α-cristobalite SiO2(101) with 4.9 single silanols per nm², reaction O-HfCl3* + H2O → O-HfCl2(OH)* + HCl (co-reactant's ligand exchange; following O-H* + HfCl4 → O-HfCl3* + HCl; the grafted Hf is bonded to one O and one OH of the surface), 1.63 nm² cell by r2SCAN+rVV10 → Hf-O internuclear distance across the new bond in the optimized product structure 1.91 Å
hydroxylated HfO₂ (monoclinic) (001), 7.6 bridging OH/nm^2, reaction O-HfCl3* + H2O → O-HfCl2(OH)* + HCl (co-reactant's ligand exchange; following O-H* + HfCl4 → O-HfCl3* + HCl; the grafted Hf is bonded to two O and one OH of the surface; one surface proton has also moved), 1.06 nm² cell by r2SCAN+rVV10 → Hf-O internuclear distance across the new bond in the optimized product structure 1.91 Å
model native oxide of W: a-WO₃, 4.1 OH nm⁻², reaction Hf(OiPr)4 → Hf(OiPr)3* + OiPr* (Hf(OiPr)4 = tetraisopropoxohafnium), 1.46 nm² cell by r2SCAN+rVV10 (remark: one patch of a glass that a learned potential made) → length of the Hf-O bond created by the reaction, measured in the product 2.00 Å, length of the O-W bond created by the reaction, measured in the product 1.87 Å
a-TiO₂ (4.1 OH/nm²), reaction HfCpCl3 → Hf(C5H5)Cl2* + Cl* (HfCpCl3 = trichloro(cyclopentadienyl)hafnium), 1.46 nm² cell by r2SCAN+rVV10 (remark: one patch of a glass that a learned potential made; the product is barely a minimum) → length of the Hf-O bond created by the reaction, measured in the product 2.14 Å, length of the Cl-Ti bond created by the reaction, measured in the product 2.36 Å
a-InGaZnO₄ (6.9 OH/nm²), reaction O-H* + HfCl4 → O-HfCl3* + HCl, 1.16 nm² cell by r2SCAN+rVV10 (remark: one patch of a glass that a learned potential made; the slab has a lower form) → length of the Hf-O bond created by the reaction, measured in the product 1.86 Å
amorphous Ta2O5 with 4.7 OH per nm², reaction O-H* + Hf(MeCp)2Me2 → O-Hf(MeCp)2Me* + CH4 (Hf(MeCp)2Me2 = dimethylbis(methylcyclopentadienyl)hafnium), 1.27 nm² cell by r2SCAN+rVV10 (remark: one patch of a glass that a learned potential made; the slab has a lower form) → length of the Hf-O bond created by the reaction, measured in the product 2.03 Å
hydroxylated monoclinic ZrO2(-111), with 4.5 bridging OH per nm², reaction O-H* + Hf(MeCp)2Me(OMe) → O-Hf(MeCp)2Me* + MeOH (Hf(MeCp)2Me(OMe) = methoxo(methyl)bis(methylcyclopentadienyl)hafnium), 1.33 nm² cell by r2SCAN+rVV10 → length of the Hf-O bond created by the reaction, measured in the product 1.94 Å